Computed values

corundum (Al₂O₃), Cu in an interstitial position paired with a C dopant on an O site, charge +1, spin 1, about C1 symmetry, nucleus: Al with 5 O at 1.83 to 2.03 Å and 1 C at 2.11 Å, 2.11 Å from the atom with the most spin | r2SCAN on HSE06 geometries | ²⁷Al C_Q -4.21 MHz | atomic spin population (Voronoi partitioning) 0.057 electrons
wurtzite AlN [P63mc], Zr on Al's site next to interstitial H, charge +1, spin 1/2, about Cs symmetry, nucleus: Al with 4 N at 1.88 to 1.90 Å, 4.06 Å from the atom with the most spin | PBEsol on HSE06 geometries (remark: this charge is never the stable one) | ²⁷Al C_Q 2.97 MHz | atomic spin population (Voronoi partitioning) 0.010 electrons